DFT results

[RPBE//rev-vdW-DF2] Si-terminated hexagonal MoSi2(10-11) with adsorbed SiH2Cl (remark: the same calculation in rev-vdW-DF2 missed its lab check; a pose with a barely broken bond is lower; some starts fell apart, so it may be short-lived): formation energy referenced to gas-phase SiH4, HCl and H2 = -0.79 eV
[HSE06 (relaxed in HSE06)] one added water molecule (whole or as two hydroxyls) in amorphous In-Zn oxide (In:Zn = 5:1), at a site beside a void where it rests at charge 0 as two hydroxyls, with O bonded to In at 2.17 Å, In at 2.30 Å, In at 2.34 Å, and O bonded to In at 2.17 Å, In at 2.32 Å, In at 2.58 Å, Fermi level at the conduction band minimum, against water vapour (remark: a learned potential made the glass; not checked against measurements, and a related check on crystals missed; without dispersion; one site in one model): defect formation energy E^f[X^q] for q = 0 = -0.95 eV
[DD-PBE0] molecular N2 interstitial defect in a-InGaZnO4, at a void-edge site hosting molecular N2 at q = 0, neither N coordinated to a metal, E_F = E_C, N2 gas reference (remark: a learned potential made the glass; not checked against measurements; without dispersion; one site in one model; includes a lasting rearrangement of the glass): defect formation energy E^f[X^q] for q = 0 = 1.33 eV
[r2SCAN+rVV10//rev-vdW-DF2] CH3N(CH2)CH2/Cu(111) (remark: the same calculation in rev-vdW-DF2 missed its lab check): formation energy referenced to gas-phase CH4, NH3 and H2 = 3.78 eV
[optB88-vdW//rev-vdW-DF2] cyclo[C(CCH2)CHCH(O)CHCH](ads) on Ru(10-11) (remark: the same calculation in rev-vdW-DF2 missed its lab check): formation energy referenced to gas-phase CH4, H2O and H2 = 5.77 eV
[r2SCAN+rVV10//rev-vdW-DF2] N(CH3)2 adsorbed on Al/Rh-terminated RhAl(110) (remark: the same calculation in rev-vdW-DF2 missed its lab check): formation energy referenced to gas-phase CH4, NH3 and H2 = 1.49 eV
[optB88-vdW//rev-vdW-DF2] atomic H adsorbed on Mo(110) precovered with 1.1 PhEt per nm², 1.75 nm² cell, PhEt: ethylbenzene (remark: the same calculation in rev-vdW-DF2 missed its lab check on clean surfaces): formation energy referenced to gas-phase H2 = -0.67 eV
[r²SCAN] O vacancy near the interface of HfO2/SiO2 on Si(001), 2.1 Å into the amorphous SiO2 from interface 2, the first interface of SiO2 with HfO2, at a site bonded to 2 Si, Fermi level at the VBM of Si, against O2 molecules (remark: one site in one model; not checked against measurements): E^f (q = 0) = 5.29 eV
[HISS] oxygen interstitial defect in amorphous In-Ga-Zn oxide of metal composition In:Ga:Zn = 3:1:2, at a site where it rests at charge 0 as a peroxide ion, with O bonded to Ga at 1.95 Å, Zn at 2.38 Å, and O bonded to Zn at 1.98 Å, In at 2.40 Å, In at 2.50 Å, Fermi level at the conduction band minimum, against ½O2 (remark: a learned potential made the glass; not checked against measurements, and a related check on crystals missed; one site in one model): defect formation energy E^f[X^q] for q = 0 = 0.39 eV
[r2SCAN+rVV10//rev-vdW-DF2] cyclo[CH2CH2CH2CHCH2CH2CHCH](ads) on Ir(111) (remark: the same calculation in rev-vdW-DF2 missed its lab check): formation energy referenced to gas-phase CH4 and H2 = 6.16 eV
[optB88-vdW//rev-vdW-DF2] SiH2N(CH3)2/W(110) (remark: the same calculation in rev-vdW-DF2 missed its lab check): formation energy w.r.t. CH4(g) + NH3(g) + SiH4(g) + H2(g) = -1.09 eV
[HSE06] an O vacancy in amorphous Ga-Zn oxide (Ga:Zn = 2:1), mean over 4 sites with 2 Ga + 2 Zn around the O site, Fermi level at the conduction band minimum, against ½O2 (remark: a learned potential made the glass; not checked against measurements): defect formation energy E^f[X^q] for q = +2 = 4.62 eV, defect formation energy E^f[X^q] for q = 0 = 3.81 eV
[r²SCAN] Si vacancy near the interface of SiO2 on Si(001) under 1.5% biaxial tension, in Si, d = 7.6 Å from interface 1, site CN = 4 (Si), E_F − E_V(Si) = 0, referenced to Si (remark: one site in one model; not checked against measurements): E^f (q = +2) = 4.49 eV, E^f (q = +1) = 4.00 eV, E^f (q = 0) = 3.98 eV, E^f (q = -1) = 4.28 eV
[rev-vdW-DF2] CHCCHC/Ni(111) (remark: this method missed its lab check): formation energy referenced to gas-phase CH4 and H2 = 4.85 eV
[optB88-vdW//rev-vdW-DF2] Rh(cyclo[CCHCHCHCH]) on the Rh(111) surface (remark: the same calculation in rev-vdW-DF2 missed its lab check): formation energy relative to Rh(s), CH4(g) and H2(g) = 5.56 eV
[HSE06] N-for-O substitution in amorphous In-Ga oxide with 3 In to every 1 Ga, O site with bonds to Ga (1.84, 1.88 Å) and In (2.18 Å) before defect formation, ε_F at the CBM, μ = ½E(N2) and ½E(O2) (remark: a learned potential made the glass; not checked against measurements, and a related check on crystals missed; one site in one model): defect formation energy E^f[X^q] for q = +1 = 5.07 eV, defect formation energy E^f[X^q] for q = -1 = 4.19 eV
[rev-vdW-DF2] cyclo-CCHCHCHCH adsorption structure on CoAl(110) with Al/Co surface termination (remark: this method missed its lab check): formation energy referenced to gas-phase CH4 and H2 = 5.58 eV
[HISS] single F-for-O substitution in an amorphous oxide with cation composition In:Ga:Zn = 1:3:6, n-type limit (E_F at the CBM), chemical potentials set by ½F2 and ½O2, original first shell of the O site: Ga at 1.84 Å, Zn at 1.99, 2.01 and 2.07 Å (remark: a learned potential made the glass; not checked against measurements; one site in one model): defect formation energy E^f[X^q] for q = +1 = -0.22 eV, defect formation energy E^f[X^q] for q = -1 = 0.40 eV
[HSE06] Cl-for-O substitution in amorphous Ga-Zn oxide with 1 Ga to every 5 Zn, O site with bonds to Ga (1.80, 1.82 Å) and Zn (1.96 Å) before defect formation, ε_F at the CBM, μ = ½E(Cl2) and ½E(O2) (remark: a learned potential made the glass; not checked against measurements; one site in one model): defect formation energy E^f[X^q] for q = +1 = 3.06 eV
[HISS] F on O's site in amorphous In-Ga-Zn oxide (In:Ga:Zn = 2:1:2), at an O site originally bonded to Zn at 2.03 Å, Zn at 2.08 Å, In at 2.11 Å, In at 2.25 Å, Fermi level at the conduction band minimum, against ½F2 and ½O2 (remark: a learned potential made the glass; not checked against measurements; one site in one model; includes a lasting rearrangement of the glass): defect formation energy E^f[X^q] for q = +1 = -1.07 eV
[r2SCAN+rVV10//rev-vdW-DF2] CH2CH* on Si-terminated Mo3Si(110) (remark: the same calculation in rev-vdW-DF2 missed its lab check): formation energy referenced to gas-phase CH4 and H2 = 2.03 eV
[HISS] fluorine interstitial (F_i) in amorphous In-Zn oxide with In:Zn = 2:1, site where it relaxes to a fluoride ion in charge state -1, d(F–In) = 2.10, 2.47 Å, d(F–Zn) = 2.22 Å, E_F = E_CBM, μ_F = ½E(F2) (remark: a learned potential made the glass; not checked against measurements; one site in one model; includes a lasting rearrangement of the glass): defect formation energy E^f[X^q] for q = -1 = -3.33 eV
[HISS] N vacancy near the heterointerface of Al0.25Ga0.75N grown pseudomorphically on GaN(0001), 3.5 Å into the Al0.25Ga0.75N from interface 1, the Ga face, (0001), of GaN against Al0.25Ga0.75N, at a site bonded to 1 Al + 3 Ga, Fermi level at the VBM of GaN, against N2 molecules (remark: one site in one model; not checked against measurements): E^f (q = +3) = -0.73 eV, E^f (q = +2) = 0.42 eV, E^f (q = +1) = 1.37 eV, E^f (q = 0) = 5.13 eV, E^f (q = -1) = 9.04 eV
[r2SCAN+rVV10//rev-vdW-DF2] atomic H adsorbed on Al-terminated RuAl(100) precovered with 9.3 Al per nm², slab cell with a surface area of 1.07 nm² (remark: the same calculation in rev-vdW-DF2 missed its lab check on clean surfaces): formation energy referenced to gas-phase H2 = -0.18 eV, E_ads − E_ads(clean surface), positive if weaker = -0.08 eV
[HSE06 (relaxed in HSE06)] F on O's site in amorphous In-Ga-Zn oxide (In:Ga:Zn = 5:1:6), at an O site originally bonded to In at 1.99 Å, In at 2.19 Å, In at 2.20 Å, In at 2.24 Å, Fermi level at the conduction band minimum, against ½F2 and ½O2 (remark: a learned potential made the glass; not checked against measurements; one site in one model): defect formation energy E^f[X^q] for q = +1 = -0.72 eV, defect formation energy E^f[X^q] for q = -1 = 0.23 eV
[optB88-vdW//rev-vdW-DF2] CHNH2 on a NiSi(010) surface terminated by both Ni and Si atoms (indexed with b < a < c) (remark: the same calculation in rev-vdW-DF2 missed its lab check): formation energy referenced to gas-phase CH4, NH3 and H2 = 0.42 eV
[rev-vdW-DF2] CH3C* on Si-terminated NiSi2(111) (remark: this method missed its lab check): formation energy referenced to gas-phase CH4 and H2 = 2.52 eV
[HSE06] interstitial Cl in amorphous In-Ga-Zn oxide (In:Ga:Zn = 10:1:1), at a site where it rests at charge -1 as a chloride ion, with Cl bonded to In at 2.49 Å, In at 2.54 Å, Fermi level at the conduction band minimum, against ½Cl2 (remark: a learned potential made the glass; not checked against measurements; one site in one model): defect formation energy E^f[X^q] for q = -1 = -0.67 eV
[rev-vdW-DF2] Co/Si-terminated CoSi(100) with adsorbed SiN (remark: this method missed its lab check): formation energy referenced to gas-phase NH3, SiH4 and H2 = -0.09 eV
[r2SCAN+rVV10//rev-vdW-DF2] N/Ti-terminated TiN(100) with adsorbed Ti(NH2)Br3 (remark: the same calculation in rev-vdW-DF2 missed its lab check): formation energy relative to Ti(s), HBr(g), NH3(g) and H2(g) = -8.83 eV
[RPBE//rev-vdW-DF2] AlHF* on Al-terminated Al3Ti(110) (remark: the same calculation in rev-vdW-DF2 missed its lab check): formation energy with respect to solid Al and gas-phase HF = -1.71 eV
[HSE06] O vacancy near the Al2O3/4H-SiC(0001) interface, 2.2 Å into the amorphous Al2O3 from interface 2, the C face, (000-1), of 4H-SiC against Al2O3, at a site bonded to 3 Al, Fermi level at the VBM of 4H-SiC, against O2 molecules (remark: one site in one model; includes a wider rearrangement of the stack; not checked against measurements): E^f (q = +1) = 4.25 eV